Calculated properties

According to DFT-LDA, tetragonal BaAuTeF (P4/nmm) (remark: doubtful) has an average electronic part of the relative permittivity of 9.167 and a polarization-averaged long-wavelength refractive index of 3.028.
According to SCAN, HfSiO4 (Cmmm) has an average electron effective mass of 0.55 m₀.
According to DFT (PBEsol), LaYAl2O6 (P4/mmm) has a calculated minimum direct energy gap of 3.456 eV.
According to DFT (PBEsol), tetragonal RbCuAlN2 (P-4m2) (ε_biax = +1% in the (001) plane) has a cell volume per atom of 16.8 A^3/atom.
At the DFT-LDA level, orthorhombic ordered W0.5Mo0.5Te2 (Pmmn) (remark: doubtful: the k-points may have missed a band edge, or a crossing of bands) shows an average electron effective mass of 0.56 m₀.
According to r2SCAN meta-GGA, ZnS (P63/mmc) (remark: doubtful: it includes the strain energy of another functional's geometry) has a relative total energy (R3m phase taken as zero) of 337.5 meV atom⁻¹.
According to PET-OMat-S (machine-learned potential), rhombohedral Hf4C3N (R-3m) has a heat of formation of -1.26 eV per atom.
According to DFT (PBE), Mg6S4TeSe (P3) (remark: doubtful) has a direction-averaged hole mass mh (harmonic mean) of 0.720 m₀.
According to DFT (PBE), rhombohedral BiRuO3 (R3c) (ε_biax = -0.8% in the (0001) plane) has a DOS within ~0.2 eV of EF of 0.716 states/eV per atom, an E(ε) − E(0) of 1.620 meV atom⁻¹ and a mean biaxial stress (tension positive) of -2.442 GPa.
According to revPBE, orthorhombic LaNiIn2 (Cmmm) has a DOS within ~0.2 eV of EF of 0.753 states/eV per atom.
According to RPBE, tetragonal Fe2CoPd (P4/mmm) (ε_biax = -4.5% in the (001) plane) has a magnetic moment per atom of 1.89 μB per atom.
According to DFT-LDA, tetragonal scandium orthoniobate (P-4m2) (at p = 2 GPa) (remark: doubtful) has an average electron effective mass of 0.59 m₀.